According to r²SCAN, YLaCF (P-3m1, No. 164) has an energy of formation of -1.7 eV/atom. At the r2SCAN+rVV10 level, BaSi6 (Cmcm) shows an energy of formation of -0.1 eV/atom. At the r²SCAN level, NaBO2 (P21/c, No. 14) shows an energy of formation of -2.4 eV/atom. Experiment gives NaBO2 (trigonal, R-3c) a formation enthalpy of -976 kJ/mol (298 K). At the r²SCAN level, Pb2Mg2Ba (I4/mmm, No. 139) shows an energy of formation of -0.5 eV/atom. At the r²SCAN level, Sr2GeO4 (Fddd) shows an energy of formation of -2.7 eV/atom. According to r²SCAN, Sc2Hf3Si3 (P63/mcm) has an energy of formation of -0.8 eV/atom. At the r²SCAN level, PtNa2H2 (I4/mmm, No. 139) shows an energy of formation of -0.4 eV/atom. At the rev-vdW-DF2 level, MgSbS2Br (C2/m, No. 12) shows an energy of formation of -1.0 eV/atom. According to r²SCAN, AgY2LiO4 (C2, No. 5) has an energy of formation of -2.7 eV/atom. At the r²SCAN level, Sn3Cu2Mg3 (Imm2, No. 44) shows an energy of formation of -0.1 eV/atom. According to r²SCAN, TbSiBO5 (P31, No. 144) has an energy of formation of -3.2 eV/atom. At the r²SCAN level, RaC4O4 (I41/a, No. 88) shows an energy of formation of -1.2 eV/atom. At the r²SCAN level, K3Y(BO3)2 (P-3m1) shows an energy of formation of -2.7 eV/atom. At the HSE06 level, LiMnBr4 (P21/c) shows an energy of formation of -1.1 eV/atom. At the r²SCAN level, In6Ba (Cmmm, No. 65) shows an energy of formation of -0.3 eV/atom. According to r2SCAN+D4, NbZrS6 (Pm, No. 6) has an energy of formation of -1.2 eV/atom.